DFT results

Within LAK, potassium vanadium manganese fluoride (K2VMnF6) (space group Fm-3m) is found to have a net magnetization of 0.20 μ_B/atom.
Within r2SCAN, V4CoAg intermetallic (space group P4/mmm) (in the Ti4CoAg lattice) is found to have a net magnetization of 0.78 μ_B/atom.